Calculated properties

## otherwise Cl-covered Si(001)-2×1, reaction Si3H8(g) → SiH(SiH3)2* + H* (dissociative adsorption) at the two atoms of one dimer (bare Si and bare Si), 2.36 nm² cell
r2SCAN+rVV10 results
Si-Si distance at the transition state (a bond that the reaction forms): 2.97 Å
H-Si distance at the transition state (a bond that the reaction forms): 1.60 Å
Si-H distance at the transition state (a bond that the reaction breaks): 1.76 Å